Simulation summary

Crystal, Method, Remark, Shortest distance to an Te atom at the most stable adsorption site [angstrom], "Perpendicular height over the clean surface's highest atom, in the most favorable site [angstrom]", Bader charge in the most favourable adsorption site [e], Hirshfeld spin moment (absolute value) of the adsorbed atom at its global-minimum adsorption site [μ_B]
Os_1 on monolayer MoTe₂, r²SCAN+rVV10, "the adatom is metastable, as it's lower once it enters or rearranges the surface", 2.49, 1.07, -0.31, 1.21